First-principles data

Formula	Symmetry	Case	observed	Method	Remark	Result
Mg2VO3	P-3m1, trigonal	-	-	Boltzmann equation in r2SCAN+U	-	share of the lattice thermal conductivity that is tunnelling between modes at 300 K by the Boltzmann equation in r2SCAN+U 0.73 %; mean width of the phonons, as a share of their frequency, in r2SCAN+U at 300 K 0.6 %
α-barium pentafluoroaluminate	-	-	-	HSE06	-	calculated least direct gap 10.01 eV
Li4MgPd6Ag4Si16	F-43m	-	-	r2SCAN	-	bulk modulus 70 GPa
Bi4In2S9	P-3c1, trigonal	-	-	strained cells' levels (r2SCAN, without spin-orbit coupling)	-	holes' deformation potential 1.9 eV
rhodium(III) oxide (Rh2O3)	R-3c, rhombohedral	temperature: 300	-	Boltzmann equation in PET-MAD, on a structure that the potential relaxed and DFT didn't	-	share of the lattice thermal conductivity that is tunnelling between modes at 300 K by the Boltzmann equation in a learned potential 0.35 %; share of the heat-carrying phonons' scattering that is by four-phonon collisions at 300 K by the Boltzmann equation in a learned potential 1.9 %; free path beyond which half of the heat is carried at 300 K by the Boltzmann equation in a learned potential 170.7 nm; lattice thermal conductivity along a at 300 K by the Boltzmann equation in a learned potential 63.51 W/(m K); lattice thermal conductivity along b at 300 K by the Boltzmann equation in a learned potential 63.51 W/(m K); lattice thermal conductivity along c at 300 K by the Boltzmann equation in a learned potential 59.83 W/(m K)
Cs2ZnSnTe4	I-42m, tetragonal	-	-	DD-r2SCANH with spin-orbit coupling	-	excess of the least direct gap over the band gap by DD-r2SCANH 0.80 eV
K2ZnSi2O6	C2221	(111) surface	-	r2SCAN	-	surface energy 0.8 J/m²
Nd2IrAg (001)	P21/m, monoclinic	-	-	r2SCAN	-	surface energy 1.0 J/m²
Al3O3(PO4)	R3m, rhombohedral	-	-	r2SCAN	-	volume 10 Å³ per atom
wurtz-stannite Cu2CdSiSe4 (230)	-	-	-	r2SCAN+rVV10	perhaps lowered by a distortion	surface energy 0.4 J/m²
SrZn2O3	Immm, orthorhombic	-	-	r2SCAN	-	density 5.99 g/cm³; energy above competing phases 33 meV/atom; cohesive energy 4.27 eV/atom
Ba7W4O19	C2/m, monoclinic	-	-	r2SCANh	-	static dielectric constant 40
AcAs	Fm-3m, cubic	-	-	Boltzmann equation in r2SCAN	-	share of the lattice thermal conductivity that is tunnelling between modes at 300 K by the Boltzmann equation in r2SCAN 0.31 %; ratio of the best direction's lattice thermal conductivity to the worst's at 300 K by the Boltzmann equation in r2SCAN 1.00; lattice thermal conductivity in its worst direction at 300 K by the Boltzmann equation in r2SCAN 10.16 W/(m K); mean width of the phonons, as a share of their frequency, at 300 K by the Boltzmann equation in r2SCAN 0.81 %; mean lattice thermal conductivity at 300 K by the Boltzmann equation in r2SCAN 10.16 W/(m K)
ScInS3	R3c	-	-	HSE06	-	calculated least direct gap 2.73 eV; calculated band gap with spin-orbit coupling 2.71 eV
IrTe6I3	R-3c, rhombohedral	-	-	strained cells' stresses (r2SCAN+rVV10)	-	longitudinal modulus, as AMSET was given it 33 GPa
alpha-gadolinium pyrosilicate	-	-	-	r2SCAN	-	lowest optical vibration at Γ 43 cm⁻¹
Zr3GeO	Cmcm, orthorhombic	-	-	r2SCAN	-	volume 17 Å³ per atom
TbCu2In (110)	Fm-3m, cubic	-	-	r2SCAN+rVV10	-	surface energy 1.6 J/m²
La2Ti2SiO9	C2/m, monoclinic	-	-	r2SCAN	-	density 5.18 g/cm³; energy above competing phases -6 meV/atom; cohesive energy 6.91 eV/atom
wurtzite BeSe	P63mc	-	BeSe (F-43m): cohesive energy = 725 kJ/mol (heats of formation); BeSe (sphalerite, F-43m): density = 4.315 g/cm³	r2SCAN	-	density 4.23 g/cm³; cohesive energy 4.10 eV/atom
silicon monotelluride (SiTe)	Pnma, orthorhombic	(011) slab	-	r2SCAN+D4	-	surface energy 0.2 J/m²
Ti9SnO20	C2/m	-	-	Boltzmann equation in r2SCAN	-	mean width of the phonons, as a share of their frequency, at 300 K by the Boltzmann equation in r2SCAN 15.97 %
PrFe4B4	P42/n, tetragonal	-	-	r2SCAN	4f moments left out	largest atomic moment 1.85 μB; magnetisation 0.00 T; size of the spin polarisation at Fermi level 0.00 %; lead of parallel spins over the best other order -119 meV per magnetic atom
BaHg2Tl2	P42/mnm, tetragonal	-	-	r2SCAN+rVV10, with independent particles	-	film's extinction coefficient k at 248 nm 2.04; film's refractive index n at 248 nm 0.76